Simulation summary

- free-standing (-111) slab of monoclinic (P21/c) HfO2 with 6 cation layers, H2O coverage of 2 per face, 2 Al in place of Hf and 1 missing O per 44 Å² cell, dopants in the second cation plane from the surface: LDA on r²SCAN+rVV10 geometries (remark: not checked against measurements) E_sol(Al) w.r.t. α-Al₂O₃ and monoclinic HfO2 1.127 eV per Al